We ran r²SCAN on VMo2 [C2/m, monoclinic] and found that its intraband plasma frequency is 6.55 eV, its Fermi velocity v_F (rms) is 6.81 ×10⁵ m/s, its electrical resistivity times electron MFP is 8.22 ×10⁻¹⁶ Ω m², its smallest intraband plasma frequency is 6.26 eV, its Drude plasma energy (maximum over directions) is 6.74 eV and its figure of merit ρλ along the optimal transport axis is 7.76 ×10⁻¹⁶ Ω m².

We ran r²SCAN on Y4HfN5 [I4, tetragonal] and found that its intraband plasma frequency is 3.95 eV, its Fermi velocity v_F (rms) is 7.72 ×10⁵ m/s, its electrical resistivity times electron MFP is 24.7 ×10⁻¹⁶ Ω m², its smallest intraband plasma frequency is 3.80 eV, its Drude plasma energy (maximum over directions) is 4.24 eV and its figure of merit ρλ along the optimal transport axis is 21.5 ×10⁻¹⁶ Ω m².

We ran r²SCAN on Hf4Co2In4Sn [P2/m, monoclinic] and found that its intraband plasma frequency is 2.86 eV, its Fermi velocity v_F (rms) is 3.97 ×10⁵ m/s, its electrical resistivity times electron MFP is 26.5 ×10⁻¹⁶ Ω m², its smallest intraband plasma frequency is 2.15 eV, its Drude plasma energy (maximum over directions) is 3.63 eV and its figure of merit ρλ along the optimal transport axis is 18.6 ×10⁻¹⁶ Ω m².

We ran r²SCAN on ordered Ti2Ga0.5Al2.5 [P4/m, tetragonal] and found that its intraband plasma frequency is 3.26 eV, its Fermi velocity v_F (rms) is 3.32 ×10⁵ m/s, its electrical resistivity times electron MFP is 16.3 ×10⁻¹⁶ Ω m², its smallest intraband plasma frequency is 3.05 eV, its Drude plasma energy (maximum over directions) is 3.36 eV and its figure of merit ρλ along the optimal transport axis is 16.2 ×10⁻¹⁶ Ω m².

We ran r²SCAN on MgNiZn [I4mm, tetragonal] and found that its intraband plasma frequency is 6.01 eV, its Fermi velocity v_F (rms) is 6.68 ×10⁵ m/s, its electrical resistivity times electron MFP is 9.34 ×10⁻¹⁶ Ω m², its smallest intraband plasma frequency is 5.64 eV, its Drude plasma energy (maximum over directions) is 6.19 eV and its figure of merit ρλ along the optimal transport axis is 8.34 ×10⁻¹⁶ Ω m².

When TaPd9Sn2 [P4/mmm, tetragonal] is calculated with r²SCAN, the intraband plasma frequency is 2.24 eV, the Fermi velocity v_F (rms) is 3.37 ×10⁵ m/s, the electrical resistivity times electron MFP is 35.5 ×10⁻¹⁶ Ω m², the smallest intraband plasma frequency is 1.43 eV, the Drude plasma energy (maximum over directions) is 2.56 eV and the figure of merit ρλ along the optimal transport axis is 28.3 ×10⁻¹⁶ Ω m².

We ran r²SCAN on La2AuC2 [C2/c, monoclinic] and found that its intraband plasma frequency is 2.29 eV, its Fermi velocity v_F (rms) is 2.91 ×10⁵ m/s, its electrical resistivity times electron MFP is 29.6 ×10⁻¹⁶ Ω m², its smallest intraband plasma frequency is 1.69 eV, its Drude plasma energy (maximum over directions) is 2.71 eV and its figure of merit ρλ along the optimal transport axis is 21.4 ×10⁻¹⁶ Ω m².

When LaCo2Al9 [P6/mmm, hexagonal] is calculated with r²SCAN, the intraband plasma frequency is 1.98 eV, the Fermi velocity v_F (rms) is 2.89 ×10⁵ m/s, the electrical resistivity times electron MFP is 43.0 ×10⁻¹⁶ Ω m², the smallest intraband plasma frequency is 1.98 eV, the Drude plasma energy (maximum over directions) is 2.00 eV and the figure of merit ρλ along the optimal transport axis is 41.0 ×10⁻¹⁶ Ω m².

When Sc3AsN [Cmcm, orthorhombic] is calculated with r²SCAN, the intraband plasma frequency is 2.47 eV, the Fermi velocity v_F (rms) is 2.45 ×10⁵ m/s, the electrical resistivity times electron MFP is 20.7 ×10⁻¹⁶ Ω m², the smallest intraband plasma frequency is 1.96 eV, the Drude plasma energy (maximum over directions) is 3.12 eV and the figure of merit ρλ along the optimal transport axis is 13.3 ×10⁻¹⁶ Ω m².

We ran r²SCAN on CaZnGa6 [P4/mmm, tetragonal] and found that its intraband plasma frequency is 5.47 eV, its Fermi velocity v_F (rms) is 9.79 ×10⁵ m/s, its electrical resistivity times electron MFP is 17.5 ×10⁻¹⁶ Ω m², its smallest intraband plasma frequency is 3.54 eV, its Drude plasma energy (maximum over directions) is 6.21 eV and its figure of merit ρλ along the optimal transport axis is 14.2 ×10⁻¹⁶ Ω m².

We ran r²SCAN on Ir4AlB3 [Pmmm, orthorhombic] and found that its intraband plasma frequency is 4.97 eV, its Fermi velocity v_F (rms) is 7.48 ×10⁵ m/s, its electrical resistivity times electron MFP is 15.5 ×10⁻¹⁶ Ω m², its smallest intraband plasma frequency is 4.08 eV, its Drude plasma energy (maximum over directions) is 5.67 eV and its figure of merit ρλ along the optimal transport axis is 11.6 ×10⁻¹⁶ Ω m².

We ran r²SCAN on MnRuAl2 [P4/mmm, tetragonal] and found that its intraband plasma frequency is 3.21 eV, its Fermi velocity v_F (rms) is 4.84 ×10⁵ m/s, its electrical resistivity times electron MFP is 24.2 ×10⁻¹⁶ Ω m², its smallest intraband plasma frequency is 3.05 eV, its Drude plasma energy (maximum over directions) is 3.29 eV and its figure of merit ρλ along the optimal transport axis is 21.5 ×10⁻¹⁶ Ω m².

We ran r²SCAN on Ca2Ni2Al [C2/c, monoclinic] and found that its intraband plasma frequency is 2.65 eV, its Fermi velocity v_F (rms) is 3.32 ×10⁵ m/s, its electrical resistivity times electron MFP is 27.5 ×10⁻¹⁶ Ω m², its smallest intraband plasma frequency is 1.89 eV, its Drude plasma energy (maximum over directions) is 3.60 eV and its figure of merit ρλ along the optimal transport axis is 17.1 ×10⁻¹⁶ Ω m².

We ran r²SCAN+rVV10 on Sr2Sn2N [P21/m] and found that its intraband plasma frequency is 2.06 eV, its Fermi velocity v_F (rms) is 3.79 ×10⁵ m/s, its electrical resistivity times electron MFP is 49.8 ×10⁻¹⁶ Ω m², its smallest intraband plasma frequency is 0.75 eV, its Drude plasma energy (maximum over directions) is 3.10 eV and its figure of merit ρλ along the optimal transport axis is 23.8 ×10⁻¹⁶ Ω m².

When VPdAl2 [P4/mmm] is calculated with r²SCAN, the intraband plasma frequency is 2.93 eV, the Fermi velocity v_F (rms) is 3.67 ×10⁵ m/s, the electrical resistivity times electron MFP is 22.7 ×10⁻¹⁶ Ω m², the smallest intraband plasma frequency is 2.57 eV, the Drude plasma energy (maximum over directions) is 3.55 eV and the figure of merit ρλ along the optimal transport axis is 18.1 ×10⁻¹⁶ Ω m².

We ran r²SCAN on Ba3Al3Si2 [Cmcm] and found that its intraband plasma frequency is 2.01 eV, its Fermi velocity v_F (rms) is 3.95 ×10⁵ m/s, its electrical resistivity times electron MFP is 51.5 ×10⁻¹⁶ Ω m², its smallest intraband plasma frequency is 1.16 eV, its Drude plasma energy (maximum over directions) is 2.96 eV and its figure of merit ρλ along the optimal transport axis is 25.5 ×10⁻¹⁶ Ω m².

We ran r²SCAN on TaCo2B3 [Pnma] and found that its intraband plasma frequency is 2.40 eV, its Fermi velocity v_F (rms) is 2.35 ×10⁵ m/s, its electrical resistivity times electron MFP is 22.0 ×10⁻¹⁶ Ω m², its smallest intraband plasma frequency is 2.32 eV, its Drude plasma energy (maximum over directions) is 2.45 eV and its figure of merit ρλ along the optimal transport axis is 21.5 ×10⁻¹⁶ Ω m².

We ran r²SCAN+rVV10 on BaZn2Bi2 [Pnma, orthorhombic] and found that its intraband plasma frequency is 0.57 eV, its Fermi velocity v_F (rms) is 4.43 ×10⁵ m/s, its electrical resistivity times electron MFP is 707 ×10⁻¹⁶ Ω m², its smallest intraband plasma frequency is 0.36 eV, its Drude plasma energy (maximum over directions) is 0.79 eV and its figure of merit ρλ along the optimal transport axis is 387 ×10⁻¹⁶ Ω m².

We ran r²SCAN on CaPdGaSn [R3m, rhombohedral] and found that its intraband plasma frequency is 4.96 eV, its Fermi velocity v_F (rms) is 7.61 ×10⁵ m/s, its electrical resistivity times electron MFP is 16.4 ×10⁻¹⁶ Ω m², its smallest intraband plasma frequency is 4.00 eV, its Drude plasma energy (maximum over directions) is 5.38 eV and its figure of merit ρλ along the optimal transport axis is 14.3 ×10⁻¹⁶ Ω m².

We ran r²SCAN+rVV10 on CoV2Te6 [C2/m, monoclinic] and found that its intraband plasma frequency is 1.95 eV, its Fermi velocity v_F (rms) is 2.67 ×10⁵ m/s, its electrical resistivity times electron MFP is 40.4 ×10⁻¹⁶ Ω m², its smallest intraband plasma frequency is 1.26 eV, its Drude plasma energy (maximum over directions) is 2.58 eV and its figure of merit ρλ along the optimal transport axis is 25.0 ×10⁻¹⁶ Ω m².

We ran r²SCAN on PdAl2 [Pnma, orthorhombic] and found that its intraband plasma frequency is 3.95 eV, its Fermi velocity v_F (rms) is 6.04 ×10⁵ m/s, its electrical resistivity times electron MFP is 23.2 ×10⁻¹⁶ Ω m², its smallest intraband plasma frequency is 3.73 eV, its Drude plasma energy (maximum over directions) is 4.07 eV and its figure of merit ρλ along the optimal transport axis is 19.6 ×10⁻¹⁶ Ω m².

We ran r²SCAN on Heusler Cu2ZnAl and found that its intraband plasma frequency is 8.51 eV, its Fermi velocity v_F (rms) is 14.2 ×10⁵ m/s and its electrical resistivity times electron MFP is 9.66 ×10⁻¹⁶ Ω m².

When LaRuIn4 [Cmcm, orthorhombic] is calculated with r²SCAN, the intraband plasma frequency is 3.77 eV, the Fermi velocity v_F (rms) is 5.38 ×10⁵ m/s, the electrical resistivity times electron MFP is 19.9 ×10⁻¹⁶ Ω m², the smallest intraband plasma frequency is 2.95 eV, the Drude plasma energy (maximum over directions) is 4.80 eV and the figure of merit ρλ along the optimal transport axis is 11.9 ×10⁻¹⁶ Ω m².

When CmPt2Sn [P63/mmc, hexagonal] is calculated with r²SCAN, the intraband plasma frequency is 4.35 eV, the Fermi velocity v_F (rms) is 5.93 ×10⁵ m/s, the electrical resistivity times electron MFP is 16.4 ×10⁻¹⁶ Ω m², the smallest intraband plasma frequency is 3.25 eV, the Drude plasma energy (maximum over directions) is 4.81 eV and the figure of merit ρλ along the optimal transport axis is 13.7 ×10⁻¹⁶ Ω m².